1. In3P2As (space group Imm2), (100) surface, 4.2 Å film: r²SCAN+D4 ionization potential 5.51 eV